Computed values

Al4 Ga1 P5 [I-4m2] by r²SCAN -> direction-averaged hole mass mh (harmonic mean) 0.339 m₀
Co5 Ta1 [Cmmm] by r²SCAN+rVV10 -> mean atomic volume 11.5 Å3/atom
Au8SF6 [R-3] by r²SCAN -> computed Eg (direct) 0.516 eV
Co1 Ru1 Si3 V1 [R3m], -1% isotropic strain within the (0001) plane by r²SCAN (remark: without LO-TO splitting) -> highest phonon wavenumber at q = 0 (without LO–TO splitting) 387 1/cm